At the HSE06 level, FeTe3 (P21/m) (remark: doubtful: it includes the strain energy of another functional's geometry) shows a formation energy of 0.31 eV per atom. According to PBEsol, PtIr3Ge2 (P-6m2) has a formation energy of -0.06 eV per atom. At the SevenNet-0 (machine-learned potential) level, Ti2HfTaC2N2 (C2/m) shows a formation energy of -1.28 eV per atom. According to PET-OMat-S (machine-learned potential), ZrNbTa2Ge2 (P4mm) has a formation energy of -0.47 eV per atom. According to PET-OMat-S+D3(BJ) (machine-learned potential), ordered MgS0.25Se0.75 (Pmm2, no. 25) has a formation energy of -1.29 eV per atom. At the PBEsol level, Au2Cd3Y3 (P-62m, no. 189) shows a formation energy of -0.61 eV per atom. According to PBEsol, W2Ge3 (C2/m) has a formation energy of 0.17 eV per atom. At the PBEsol level, Bi4Sc5Te (Immm, no. 71) shows a formation energy of -0.83 eV per atom. According to LAK, BiIn4P2Sb (Pm, no. 6) (Pm ordering, 83% unlike pairs) (remark: doubtful: it includes the strain energy of another functional's geometry) has a formation energy of -0.26 eV per atom. At the r²SCAN+D3(BJ) level, InGa2S4 (Pm) shows a formation energy of -0.72 eV per atom. According to PBEsol, K2LiSb (Cmcm, no. 63) has a formation energy of -0.47 eV per atom. At the HSE06 level, Hf6RuSeTe (P-6, no. 174) shows a formation energy of -0.62 eV per atom. At the PBEsol level, V5TaSiC3 (P3m1) shows a formation energy of -0.27 eV per atom. At the PET-OMat-S (machine-learned potential) level, Cd2SSeSnTe (Cmcm, no. 63) shows a formation energy of -0.39 eV per atom. At the r2SCAN level, alpha-mercurous molybdate shows a formation energy of -1.40 eV per atom. At the LDA level, Cs2Se5 (C2/m, no. 12) shows a formation energy of -0.64 eV per atom. At the PBEsol level, MnRuRhGe (F-43m) shows a formation energy of -0.32 eV per atom. According to SevenNet-l3i5 (machine-learned potential), Ca2LaInCu2Se6 (Pm) has a formation energy of -1.20 eV per atom. According to PET-OMAD-S (machine-learned potential), ordered Sn0.5Si0.5Pb3 (Amm2, no. 38) has a formation energy of 0.13 eV per atom. At the BEEF-vdW level, Au3Sn (Fm-3m, no. 225) shows a formation energy of -0.03 eV per atom. According to r2SCAN, AlGa6Mg (P4/mmm, no. 123) has a formation energy of 0.05 eV per atom. According to PBEsol, ordered TiP0.5Sb0.5 (P63/mmc, no. 194) has a formation energy of -0.99 eV per atom. At the PBEsol level, LiO3Ru (R-3, no. 148) shows a formation energy of -1.35 eV per atom. According to PET-OMAD-S (machine-learned potential), ordered Ga0.5Al0.5P (Pmm2, no. 25) has a formation energy of -0.48 eV per atom.